First-principles data

triclinic In4Ga3As3Sb4 in P1, substitutional Cd on the In site (Cd(In)) (site 1 of 4), 1 in 8 by DFT-r2SCAN -> calculated gap between the highest occupied and lowest unoccupied levels 0.000 eV
orthorhombic Sr4RuGaO8 in Cmmm, substitutional Na on the Sr site (Na(Sr)) (site 2 of 2), 25% Na by HISS (remark: not the ground state) -> calculated gap between the highest occupied and lowest unoccupied levels 2.453 eV, total spin magnetic moment of the cell 2 Bohr magnetons, largest atomic spin magnetic moment 1.890 Bohr magnetons
In4PAs2Sb in P-4m2 by DFT-PBEsol -> calculated gap between the highest occupied and lowest unoccupied levels 0.000 eV
orthorhombic Ga3AlP2As2 in Fmm2, neutral As vacancy (V(As)), 32-atom cell by DFT-PBEsol -> calculated gap between the highest occupied and lowest unoccupied levels 0.000 eV
InGaAsSb in Pmn21, Al substituting for Ga, 1 in 8 by DFT-HSE06 -> calculated gap between the highest occupied and lowest unoccupied levels 0.158 eV
cubic Ta3Zn2N in P4132, substitutional P on the N site (P(N)), 1 in 4 by PBE0 -> calculated gap between the highest occupied and lowest unoccupied levels 0.000 eV
tetragonal Ba2GeO4 in I4/mmm, substitutional Na on the Ba site (Na(Ba)), 1 in 10 by DD-r2SCANH -> calculated gap between the highest occupied and lowest unoccupied levels 0.000 eV, total spin magnetic moment of the cell 1 Bohr magnetons, largest atomic spin magnetic moment 0.070 Bohr magnetons
tetragonal Hg2STe in I-42d by DFT-HSE06 -> calculated gap between the highest occupied and lowest unoccupied levels 0.068 eV
trigonal GaAl5N3P3 in P3m1, substitutional Te on the P site (Te(P)) (next to 4 Al), 1 in 12 by DFT-HSE06 -> calculated gap between the highest occupied and lowest unoccupied levels 0.000 eV
tetragonal CaMgP in I4/mmm, substitutional Pb on the Mg site (Pb(Mg)), 1 in 10 by HSEsol -> calculated gap between the highest occupied and lowest unoccupied levels 0.019 eV
SnSi7 in Pmm2, P substituting for Si (site 4 of 7), 1 in 28 by DFT-r2SCAN -> calculated gap between the highest occupied and lowest unoccupied levels 0.000 eV
Sn3Ge7Si6 in Cm by DFT-HSE06 -> calculated gap between the highest occupied and lowest unoccupied levels 0.085 eV
epsilon-InSe in P-6m2, Re substituting for In (site 1 of 2), 25% Re by rVV10 -> calculated gap between the highest occupied and lowest unoccupied levels 0.000 eV
monoclinic In2Ga5P3Sb4 in Cm, substitutional O on the P site (O(P)) (next to 4 In), 1 in 9 by DFT-HSE06 -> calculated gap between the highest occupied and lowest unoccupied levels 0.000 eV
tetragonal BaLa2PdO5 in P4/mbm, substitutional Cl on the O site (Cl(O)) (6-fold site), 1 in 20 by r2SCAN+D3(BJ)-ATM -> calculated gap between the highest occupied and lowest unoccupied levels 1.036 eV
monoclinic Al6NAsSb4 in C2, neutral Sb vacancy (V(Sb)) (site 1 of 4), 36-atom cell by DFT-HSE06 -> calculated gap between the highest occupied and lowest unoccupied levels 0.000 eV
triclinic In2Ga2Se5Te in P1 by rVV10 -> calculated gap between the highest occupied and lowest unoccupied levels 0.000 eV
TiSn3SSe7 in Pm, Sb substituting for Se (site 3 of 7), 1 in 14 by HSE06+D3(BJ) -> calculated gap between the highest occupied and lowest unoccupied levels 0.000 eV
Mg2InSbN4 in Pmn21, Ag substituting for Mg, 1 in 16 by HISS -> calculated gap between the highest occupied and lowest unoccupied levels 1.545 eV, total spin magnetic moment of the cell 1 Bohr magnetons, largest atomic spin magnetic moment 0.402 Bohr magnetons
chalcopyrite AgGaSe2, substitutional Au on the Ga site (Au(Ga)), 1 in 8 by DFT (LDA) -> calculated gap between the highest occupied and lowest unoccupied levels 0.000 eV
CdHg2S3 in Cm, neutral Hg-on-S antisite (next to 1 Cd and 3 Hg), 30-atom cell by DFT-HSE06 (remark: doubtful) -> calculated gap between the highest occupied and lowest unoccupied levels 0.117 eV
rhombohedral In7P5Sb2 in R3m, neutral P vacancy (V(P)) (site 4 of 5), 42-atom cell by DFT-PBEsol (remark: doubtful: it relaxed to a cell whose proportions differ from the given one's by over 8%) -> calculated gap between the highest occupied and lowest unoccupied levels 0.000 eV
orthorhombic Ag2CdGeS4 in Pmn21, substitutional P on the S site (P(S)) (site 1 of 3), 1 in 16 by DFT-HSE06 -> calculated gap between the highest occupied and lowest unoccupied levels 0.941 eV, total spin magnetic moment of the cell 1 Bohr magnetons, largest atomic spin magnetic moment 0.274 Bohr magnetons
double perovskite Ca2MnWO6, substitutional Nb on the W site (Nb(W)), 1 in 4 by PBE0-1/3 (remark: not the ground state) -> calculated gap between the highest occupied and lowest unoccupied levels 3.479 eV, total spin magnetic moment of the cell 19 Bohr magnetons, largest atomic spin magnetic moment 4.414 Bohr magnetons
monoclinic Sr4SbBr5 in C2/m, neutral Br vacancy (V(Br)) (site 3 of 3), 30-atom cell by DFT-r2SCAN -> calculated gap between the highest occupied and lowest unoccupied levels 0.771 eV
BaAl in R-3m, Tl substituting for Al, 1 in 14 by DFT-r2SCAN -> calculated gap between the highest occupied and lowest unoccupied levels 0.000 eV
monoclinic CdHg3Zn2Te6 in Pm, substitutional Bi on the Te site (Bi(Te)) (site 3 of 6), 1 in 12 by DFT-PBEsol -> calculated gap between the highest occupied and lowest unoccupied levels 0.000 eV
triclinic CuWO4 in P-1, Cd substituting for W, 1 in 4 by revM11 (remark: not the ground state) -> calculated gap between the highest occupied and lowest unoccupied levels 6.479 eV, total spin magnetic moment of the cell 2 Bohr magnetons, largest atomic spin magnetic moment 0.978 Bohr magnetons
tetragonal SnGe3Si6 in I-4m2, neutral H interstitial defect (H(i)), 30-atom cell by GFN1-xTB (tight binding) -> calculated gap between the highest occupied and lowest unoccupied levels 0.000 eV
triclinic InSn5Ge6Si4 in P1, close pair by SOGGA -> calculated gap between the highest occupied and lowest unoccupied levels 0.000 eV
cubic WMo3 in Fm-3m, substitutional Fe on the Mo site (Fe(Mo)) (next to 4 Mo and 4 W), 8.33% Fe by DFT-HSE06 -> calculated gap between the highest occupied and lowest unoccupied levels 0.000 eV, largest atomic spin magnetic moment 2.987 Bohr magnetons
monoclinic HfZr3S6Se2 in P2/m, substitutional Lu on the Zr site (Lu(Zr)) (site 3 of 3), 1 in 6 by HSE06+D3(BJ) -> calculated gap between the highest occupied and lowest unoccupied levels 0.000 eV